{"compound": "Ga3In4P6Sb", "space_group": "R3m", "method": "PET-OMat-S (machine-learned potential)", "bulk modulus B [GPa]": 59}
{"compound": "NbAu3S2Se2", "space_group": "Cmm2", "method": "DFT (PBEsol)", "bulk modulus B [GPa]": 40}
{"compound": "GaAu2Mg2", "space_group": "P4/mbm", "method": "PET-MAD-S 1.6 (machine-learned potential)", "bulk modulus B [GPa]": 78}
{"compound": "beta-Al2TiO5", "space_group": "Cmcm", "method": "HISS", "bulk modulus B [GPa]": 216}
{"compound": "BaCa4Bi2O2", "space_group": "Pmm2", "method": "r2SCAN meta-GGA", "bulk modulus B [GPa]": 50}
{"compound": "NbTiN", "space_group": "P4/nmm", "system": "on the lattice of ZrNbN", "method": "r2SCAN meta-GGA", "bulk modulus B [GPa]": 121}
{"compound": "AlPSe", "space_group": "P2_1/m", "method": "rev-vdW-DF2", "bulk modulus B [GPa]": 22}
{"compound": "Sn4AsP3", "space_group": "Pm-3m", "method": "r2SCAN meta-GGA", "bulk modulus B [GPa]": 80}
{"compound": "BiBaAsO6", "space_group": "P312", "method": "SevenNet-0 (machine-learned potential)", "bulk modulus B [GPa]": 78}
{"compound": "Mg5Hg2S7", "space_group": "I-4m2", "method": "r2SCAN meta-GGA", "bulk modulus B [GPa]": 59}
{"compound": "Ni4CoFe", "space_group": "P2_1/m", "method": "PET-OMat-S (machine-learned potential)", "bulk modulus B [GPa]": 178}
{"compound": "Sn3SeTe2", "space_group": "P-3m1", "method": "DFT (PBEsol)", "bulk modulus B [GPa]": 50}
{"compound": "IrNi3Co4", "space_group": "P2/m", "method": "SevenNet-l3i5 (machine-learned potential)", "bulk modulus B [GPa]": 222}
{"compound": "ordered CaSe0.25Te0.75", "space_group": "Cmmm", "method": "DFT-LDA", "bulk modulus B [GPa]": 48}
{"compound": "AgCa2", "space_group": "I4/mcm", "method": "PET-OMAD-S (machine-learned potential)", "bulk modulus B [GPa]": 30}
{"compound": "ordered InTe0.25Se0.25S0.5", "space_group": "P1", "method": "MACE-MPA-0+D3(BJ) (machine-learned potential)", "bulk modulus B [GPa]": 26}
{"compound": "Cu2GeSe3", "space_group": "Cm", "method": "r2SCAN meta-GGA", "bulk modulus B [GPa]": 65}
{"compound": "Ru2Co7Y3", "space_group": "R-3m", "method": "MACE-MPA-0 (machine-learned potential)", "bulk modulus B [GPa]": 136}
{"compound": "V2ZrC2", "space_group": "Immm", "method": "PET-MAD-S 1.6 (machine-learned potential)", "bulk modulus B [GPa]": 177}
{"compound": "ordered Mg0.2Hg0.2Zn0.6S", "space_group": "Imm2", "method": "PET-MAD-S 1.6 (machine-learned potential)", "bulk modulus B [GPa]": 67}
{"compound": "Li2CdGe", "space_group": "Fm-3m", "method": "rVV10", "bulk modulus B [GPa]": 39}
{"compound": "AuAg3", "space_group": "Pmm2", "method": "DFT (PBEsol)", "bulk modulus B [GPa]": 131}
{"compound": "GaMnPdBa", "space_group": "R3m", "method": "DFT (PBEsol)", "bulk modulus B [GPa]": 51}
{"compound": "Zn2AgLa", "space_group": "Fm-3m", "method": "PBEsol+SOC", "bulk modulus B [GPa]": 74}